Within AM05, MoPdSe$_{4}$ (P2$_{1}$/c) (remark: doubtful: it includes the strain energy of another functional's geometry) is found to have an alloy formation enthalpy from the Pbca parent compounds PdSe$_{2}$ and MoSe$_{2}$ of -100.0 meV atom⁻¹.